| Crystal | System | Method | Remark | Result |
|---|---|---|---|---|
| non-crystalline In-Zn oxide of metal composition In:Zn = 1:2 | O atom (of a hydroxyl; neighbours Zn at 2.00 Å (which has 4 O), Zn at 2.03 Å (4 O), Zn at 2.13 Å (4 O); H at 0.970 Å; 0.97 Å from the defect) at interstitial H (charge -1; as a hydroxyl; nearest metals Zn at 2.3 Å, In at 2.4 Å, Zn at 2.5 Å, Zn at 2.6 Å and In at 3.1 Å) | LAK on r²SCAN geometries | such values missed their lab check; a learned potential made the glass; it may ionize in a larger cell; metals trap two of the electrons, and in HSE06 such forms are almost never as stable as charge +1; includes a lasting rearrangement of the glass | quadrupole coupling C_Q of ¹⁷O -6.64 MHz; field-gradient asymmetry η 0.31 |
| In₂O₃ in the amorphous state | O atom (bonded to 3 In at 2.03 to 2.24 Å), defect-free, melt-quenched sample 6 | LAK on r²SCAN geometries | such values missed their lab check; a learned potential made the glass | quadrupole coupling C_Q of ¹⁷O -4.77 MHz |